Within r2SCAN meta-GGA, a neutral Fe-on-Al antisite in MnFeAl2 [Fm-3m] (32-atom cell) (remark: doubtful) is found to have a net spin moment of the cell of 43.37 μB.
Sr on the Bi site in R-phase BiFeO₃ (1 of 8 replaced) was studied in r2SCAN meta-GGA, where its lattice constant a equals 5.557 Å, its lattice constant c equals 13.80 Å, its mean distance from the doped site to its 6 nearest neighbours equals 2.577 Å and its change in volume per atom equals -1.188 %.
Zr on the Nb site in orthorhombic NbO₅V [Pnma, No. 62] (1 of 4 replaced) was studied in DFT (PBEsol) (remark: doubtful), where its net spin moment of the cell equals 0.081 μB and its largest spin moment on one atom equals 0.025 μB.
the rhombohedral Pb₃S₄Sn(10-10) surface [R-3m, No. 166] (thickness t = 4.8 Å) was studied in DFT (PBEsol), where its ionization energy equals 4.96 eV.